adsorbed NH2NH on a molybdenum (110) surface already covered with 1.1 ethylbenzene molecules per square nanometer, 1.75 nm² cell, PhEt: ethylbenzene / rev-vdW-DF2 (remark: this method missed its lab check on clean surfaces) / formation energy (against NH3(g) and H2(g)) -0.25 eV
an N vacancy near the interface of Si3N4 on Si(001), 2.4 Å into the amorphous Si3N4 from interface 1, at a site bonded to 3 Si, Fermi level at the VBM of Si, against N2 molecules / r²SCAN (remark: one site in one model; includes a wider rearrangement of the stack; not converged with the cell's size; not checked against measurements) / formation energy (charge +1) 3.28 eV
N_O defect in a-In-Zn-O (In/Zn = 1/1), O site with d(O–Zn) = 1.96 Å and d(O–In) = 2.02, 2.14 Å in the defect-free cell, εF at CBM, μ = ½E(N2) and ½E(O2) / r²SCAN (remark: a learned potential made the glass; not checked against measurements, and a related check on crystals missed; one site in one model) / formation energy (charge +1) 4.97 eV / formation energy (charge -1) 4.61 eV
Cl_O in a-InGaZnO4, O site, originally CN = 3 with r(O–Ga) = 1.89, 1.89 Å and r(O–In) = 2.20 Å, EC − EF = 0, w.r.t. ½Cl2 and ½O2 / DD-PBE0 (remark: a learned potential made the glass; not checked against measurements; one site in one model) / formation energy (charge +1) 2.68 eV / formation energy (charge -1) 3.46 eV
adsorbed Mo(HCl)(NH)Cl on β-phase Mo2N(001) with a mixed Mo–N termination / r2SCAN+rVV10//rev-vdW-DF2 (remark: the same calculation in rev-vdW-DF2 missed its lab check; some starts fell apart, so it may be short-lived) / formation energy (against Mo(s), HCl(g), NH3(g) and H2(g)) -2.29 eV
cyclo[CCH2CH2CHCHCH2CH2CH] adsorbed on Ir(111) precovered with 5.0 O per nm², 1.61 nm² cell / r2SCAN+rVV10//rev-vdW-DF2 (remark: the same calculation in rev-vdW-DF2 missed its lab check on clean surfaces) / formation energy (against CH4(g) and H2(g)) 6.98 eV
adsorbed Al(CH3) on Ru(10-11) / r2SCAN+rVV10//rev-vdW-DF2 (remark: the same calculation in rev-vdW-DF2 missed its lab check) / formation energy (against Al(s), CH4(g) and H2(g)) -1.59 eV
CH3O adsorbed on Mo/Si-terminated tetragonal MoSi2(110) / r2SCAN+rVV10//rev-vdW-DF2 (remark: the same calculation in rev-vdW-DF2 missed its lab check) / formation energy (against CH4(g), H2O(g) and H2(g)) 0.30 eV
SiCH3 on Co/Si-terminated CoSi2(110) / optB88-vdW//rev-vdW-DF2 (remark: the same calculation in rev-vdW-DF2 missed its lab check) / formation energy (against CH4(g), SiH4(g) and H2(g)) -0.49 eV
CH3NC(CH3)NCH adsorbed on CsCl-type RuSi(110) with Ru/Si termination / optB88-vdW//rev-vdW-DF2 (remark: the same calculation in rev-vdW-DF2 missed its lab check) / formation energy (against CH4(g), NH3(g) and H2(g)) 4.40 eV
Ti(NH)Br3 adsorbed on N/Ti-terminated TiN(100) / optB88-vdW//rev-vdW-DF2 (remark: the same calculation in rev-vdW-DF2 missed its lab check) / formation energy (against Ti(s), HBr(g), NH3(g) and H2(g)) -7.93 eV
interstitial O atom in the vicinity of the a-Al2O3/a-InGaZnO4 interface, d = 2.3 Å from interface 1 into a-InGaZnO4, bonding: 2 O (q = +2), 2 Ga + 1 Zn (q = -2), EF = VBM of a-InGaZnO4, reference: molecular O2 / r²SCAN (remark: one site in one model; the defect moves or rebonds away from this site; not checked against measurements) / formation energy (charge 0) 0.53 eV
fluorine-on-oxygen substitutional defect in amorphous indium-gallium-zinc oxide (In:Ga:Zn molar ratio of 5:1:6), nearest neighbors of the original O atom: Ga (1.90 Å), Zn (1.97 Å), In (2.11 Å), Zn (2.12 Å), EF = EC, vs. ½F2 and ½O2 / DD-PBE0 (remark: a learned potential made the glass; not checked against measurements; one site in one model) / formation energy (charge +1) -0.98 eV
F on O's site in amorphous In-Ga-Zn oxide (In:Ga:Zn = 2:2:1), at an O site originally bonded to In at 2.12 Å, Zn at 2.13 Å, In at 2.19 Å, In at 2.25 Å, Fermi level at the conduction band minimum, against ½F2 and ½O2 / r²SCAN (remark: a learned potential made the glass; not checked against measurements; one site in one model; in a larger cell the conduction band may take its electrons; includes a lasting rearrangement of the glass) / formation energy (charge -1) 0.49 eV
Hf(HI)N on Hf/N-terminated HfN(100) / rev-vdW-DF2 (remark: this method missed its lab check; the program warned about an electronic state; some starts fell apart, so it may be short-lived) / formation energy (against Hf(s), HI(g), NH3(g) and H2(g)) -0.24 eV
O_i in a-Ga2O3, peroxide configuration when the defect charge is 0, one O coordinated to Ga at 1.93 and 2.05 Å, the other to Ga at 1.85 and 2.02 Å, Fermi energy at the conduction band edge, relative to ½O2 / DD-PBE0 (remark: a learned potential made the glass; not checked against measurements, and a related check on crystals missed; a single hole may be bound too weakly; one site in one model) / formation energy (charge -1) -0.75 eV